Simulation summary

Br2HfI4In2 [C2/m], +3% biaxial strain in the (100) plane by MACE-MPA-0 (machine-learned potential) (remark: doubtful: it relaxed to a cell whose proportions differ from the given one's by over 8%) -> E_strained − E_unstrained 2.714 meV per atom, average in-plane stress (tensile positive) 0.254 GPa
Ba3InO [Pm-3m] by TM -> density of electronic states g(E) within roughly 0.2 eV on either side of the Fermi level 0.975 states/eV per atom
Co3Ge [Cmcm], spins ferromagnetic by SOGGA11 -> volume 12.0 Å^3/atom
Ba2LaRuO6 [R-3], +0.8% uniaxial strain along [1-100] by SevenNet-l3i5 (machine-learned potential) -> E_strained − E_unstrained -0.063 meV per atom, uniaxial normal stress (compression negative) 0.586 GPa
C6Si2Ta3W [P3m1] by MACE-MPA-0 (machine-learned potential) -> ΔE_f 0.06 eV/atom
W3Au [Pm-3n], +0.8% uniaxial strain along [111] by rev-vdW-DF2 (remark: doubtful) -> density of electronic states g(E) within roughly 0.2 eV on either side of the Fermi level 0.638 states/eV per atom
Ba2NiPdSb2 [P-6m2], -1.2% biaxial strain in the (0001) plane by HISS (remark: doubtful: the cells may be in different spin or electronic states, so their differences needn't come from the stated change) -> magnetic moment per atom 0.05 μB/atom
Ba2IrRhSb2F2 [P-4m2] by vdW-DF3-opt2 -> calculated VBM–CBM gap 0.00 eV